{"formula": "Si-N bond breaking by H2O (H3PO4-assisted, aqueous, Si3N4 cluster model Si(NH2)(OH)2-NH2)", "case": "3 further explicit waters, etchant at 1 mol/L, associative path", "xc": "ωB97M-V/SMD//B3LYP-D4", "remark": "this method missed its lab check", "ΔEel of the Si–N bond-breaking transition state TS3 vs. separated reactants [kJ/mol]": -106.9}
{"formula": "NH4⁺-assisted cleavage by F⁻ of the Si–O bond in a Si(OSiH3)2(OH)-OH cluster representing SiO2 in water", "case": "3 further explicit waters, etchant at 1 mol/L, its parts already together, associative path", "xc": "ωB97M-V/SMD//B3LYP-D4", "remark": "this method missed its lab check", "ΔEel(TS3, Si–O cleavage + H transfer) vs. separated reactants [kJ/mol]": -8.8, "electronic energy of the product complex relative to the isolated reactants [kJ/mol]": -45.5}